According to HSE06, a Li-on-Zn substitution next to a Li-on-Zn substitution in monoclinic indium gallium zinc oxide (InGaZnO4) (P2/m, no. 10) (no cation disorder, net spin moment 0 μB in charge state 0 and 1 μB in charge state -1, charge state -1 being a metastable configuration) (remark: one vibration describes it poorly; such values missed their lab check) has a ħΩ (charge 0, 0/-1 configuration coordinate) of 76 meV and a ħΩ (charge -1, 0/-1 configuration coordinate) of 43 meV.